Calculated properties

Co occupying Si sites at the coincidence-lattice interface of tetragonal WSi2(110) against Ti-terminated TiN(111), substituting on the most compressed Si site, one solute atom per 0.71 nm², matched at 4:9 surface cells, rotated by 0.2°, TiN strained by 1.2% and 0.4%; r2SCAN (remark: not checked against measurements; an idealized interface, with no sites tried inside the TiN; may not be fully relaxed); segregation energy from a substitutional site in bulk WSi2 (negative if bound): -0.26 eV